Calculated properties

ordered W0.3125Mo0.6875 [#6], (110) face
functional: the study of adsorption in BEEF-vdW (on RPBE's structures)
BEEF-vdW uncertainty in the adsorption energy of CO: 0.20 eV

Na2Nb4O5Cl2 [#139], (001) face, slab: large
functional: the study of adsorption in BEEF-vdW (on RPBE's structures)
BEEF-vdW uncertainty in the adsorption energy of CO: 0.18 eV